compound  symmetry  system  method  result  observed
L21 InPd$_{2}$Sc  -  constrained to the TiPd$_{2}$In lattice  DFT (r2SCAN)  lowest optical phonon frequency at Γ (imaginary shown as negative) 115.2 1/cm  -
O$_{2}$Si  Cc, #9  +1.6% equibiaxial strain in (010), other strain components zero  DFT-PBEsol  lowest optical phonon frequency at Γ (imaginary shown as negative) 17.99 1/cm; relative permittivity ε$_{r}$ (electronic contribution, averaged over directions) 2.188; orientationally averaged refractive index in the long-wavelength limit 1.479  unstrained O2Si (amorphous): electronic permittivity = 2.13; unstrained O2Si (tridymite, Cc): refractive index = 1.47 (at 589 nm, average over directions)
Li$_{2}$O$_{4}$SrTi  I$\bar{4}$2m, #121  -  PBEsol+D3(BJ)  lowest optical phonon frequency at Γ (imaginary shown as negative) 191.2 1/cm; relative permittivity ε$_{r}$ (electronic contribution, averaged over directions) 3.771; orientationally averaged refractive index in the long-wavelength limit 1.942; signed birefringence (n$_{ε}$ − n$_{ω}$) 0.033  -
AsCTiW  P6$_{3}$mc, #186  -  hybrid DFT (HSE06)  lowest optical phonon frequency at Γ (imaginary shown as negative) 88.40 1/cm  -